- hydroxylated bixbyite In2O3(111) surface with 3.4 bridging OH groups per nm², surface In atom (bonded to 5 O, and to O of the adsorbate; 1.4 Å below the adsorbate-free surface's top heavy atom; one of 2 alike) beside the adsorbed product of the step OH* + EtOH → OEt* + H2O, θ = 0.56 nm⁻²: r²SCAN ΔSCF on r²SCAN+rVV10 geometries (remark: the product may have lower forms) In 3d5/2 CLS relative to the substrate component 0.19 eV, initial-state component of the In 3d5/2 binding energy shift with respect to the substrate line 0.11 eV, relaxation contribution to the In 3d5/2 chemical shift with respect to the substrate peak 0.08 eV
- distorted, bare (100) slab of cubic TaN, In atom (bonded to 3 C, and to N of the surface) of intact adsorbed InMe3, θ = 0.65 nm⁻²: PBEsol ΔSCF on r²SCAN+rVV10 geometries (remark: not checked against measurements; the thin slab distorts; the surface is metastable, as it has a lower form; the slab is probably too thin, so it may be 0.4 eV off; at best metastable, as a reacted form is lower) work-function-corrected In 3d5/2 core-level shift relative to In bonded to 3 C in gaseous InMe3 (adsorbate-free surface Φ added) -2.02 eV
- clean InP(110), surface In atom (bonded to 3 P, and to 2 F of the adsorbate; 2.4 Å below the adsorbate-free surface's top heavy atom) beside reacted ClF3 (split into Cl (on In and P), 2 × F (on In) and F (on P)), θ = 0.68 nm⁻²: HSE06 ΔSCF on r²SCAN+rVV10 geometries (remark: its lab check passed, but had no case like this; other products may be lower) In 3d5/2 CLS relative to the substrate component 0.21 eV
- a-InGaZnO4 functionalized with OH at 6.9 groups/nm², In atom (bonded to 3 N, and to O of the surface) of intact adsorbed In(NMe2)3, θ = 0.86 nm⁻²: r²SCAN ΔSCF on r²SCAN+rVV10 geometries (remark: its lab check passed, but had no case like this; one small patch, and a learned potential made the glass; the surface is metastable, as it has a lower form) In 3d5/2 CLS relative to the substrate component 1.18 eV, initial-state component of the In 3d5/2 binding energy shift with respect to the substrate line 1.19 eV, relaxation contribution to the In 3d5/2 chemical shift with respect to the substrate peak -0.01 eV
- hydroxyl-covered hexagonal La2O3(0001) bearing 10.0 OH groups per square nanometer, In atom (in C2H6In; bonded to 2 C, and to 2 O of the surface) of the adsorbed product of the step O-H* + InMe3 → O-InMe2* + CH4, θ = 0.83 nm⁻²: HSE06 ΔSCF on r²SCAN+rVV10 geometries (remark: not checked against measurements; one of several forms of this termination; the surface is metastable, as it has a lower form; the product may have lower forms; a little less sure, as it converged slowly) In 3d5/2 BE shift (ref. In with 3 C neighbors in InMe3 gas) -2.28 eV